{"compound": "Au4 Pd1 Y1", "space_group": "F-43m, No. 216", "method": "WC", "density of electronic states g(E) within roughly 0.2 eV on either side of the Fermi level [states/eV per atom]": 0.546}
{"compound": "beta-NiMn", "method": "HSE06", "density of electronic states g(E) within roughly 0.2 eV on either side of the Fermi level [states/eV per atom]": 0.124, "spin polarization near EF [%]": 99.99, "largest atomic spin magnetic moment [Bohr magnetons]": 3.990}
{"compound": "Mo1 Pt1 S6 Sn1", "space_group": "P3m1, No. 156", "method": "MS0", "density of electronic states g(E) within roughly 0.2 eV on either side of the Fermi level [states/eV per atom]": 0.168}
{"compound": "1T''-NbTe2", "system": "(100) biaxial strain, ε∥ = -1.5%, ε⊥ = 0", "method": "HLE17", "density of electronic states g(E) within roughly 0.2 eV on either side of the Fermi level [states/eV per atom]": 0.458}
{"compound": "RhCu7", "space_group": "Fm-3m", "system": "-1% biaxial strain in the (001) plane", "method": "r²SCAN+rVV10", "density of electronic states g(E) within roughly 0.2 eV on either side of the Fermi level [states/eV per atom]": 0.427, "energy relative to the unstrained structure [meV/atom]": 1.151, "average in-plane stress (tensile positive) [GPa]": -1.653}
{"compound": "Cu1 V7", "space_group": "I4/mmm, No. 139", "method": "MVS", "density of electronic states g(E) within roughly 0.2 eV on either side of the Fermi level [states/eV per atom]": 1.075}
{"compound": "Heusler ZrRh2Sn", "space_group": "Fm-3m, No. 225", "method": "r2SCAN", "density of electronic states g(E) within roughly 0.2 eV on either side of the Fermi level [states/eV per atom]": 0.881, "average electron speed at the Fermi level [10⁵ m/s]": 3.109}
{"compound": "YCuZnIn2", "space_group": "I4mm", "method": "OFR2", "density of electronic states g(E) within roughly 0.2 eV on either side of the Fermi level [states/eV per atom]": 0.409}